| Crystal | Case | Theory | Remark | O 1s binding energy shift without final-state effects, relative to the O average in the defect-free film [eV] | Initial-state O 1s core-level shift (CLS) from the same atom's binding energy in the pristine structure [eV] |
|---|---|---|---|---|---|
| InGaZnO₄ (amorphous, low density, 5.24 g/cm³) | O atom (bonded to 2 In and 1 Zn; to 2 In and 2 Zn without the defect; 3.67 Å from the defect) at an O vacancy (charge 0; the missing O was bonded to 2 In and 1 Zn; nearest metals In at 1.8 Å, Zn at 2.1 Å, In at 2.5 Å, Ga at 3.1 Å and Ga at 3.6 Å) | r2SCAN | not checked against measurements; a learned potential made the glass; with the core hole its sign may differ | 0.15 | -0.18 |